Calculated properties

DFT-PBEsol predicts that MgLaScO4 in Aem2, orthorhombic (remark: doubtful) has a harmonic mean of the directional hole effective masses of 3.906 m0.
DFT-PBEsol predicts that Mg3TaSe4 in Cmmm has a ΔEf of -0.8 eV atom⁻¹.
DFT (r2SCAN) gives Co4Ga in I4/m (-1.2% biaxial strain in the (001) plane) (remark: doubtful) an orbital magnetic moment of the most magnetic element of 0.065 μ_B, a strain energy per atom of 1.790 meV/atom and a mean in-plane normal stress in the tension-positive convention of -2.508 GPa.
DFT (r2SCAN) predicts that InBP2 in P3m1, trigonal (+0.75% biaxial strain in the (0001) plane) has an out-of-plane strain normal to (0001) of -0.225 %.